1. Ge$_3$C [P$\bar{3}$m1]: PBE+D3(BJ) density of states within about 0.4 eV of the Fermi level 0.143 states/eV per atom
2. TiPdSi$_2$ [P2$_1$/m], (010) face, 7.0-Å-thick slab: vdW-DF-cx (remark: doubtful: it includes the strain energy of another functional's geometry) surface energy 1.74 J/m2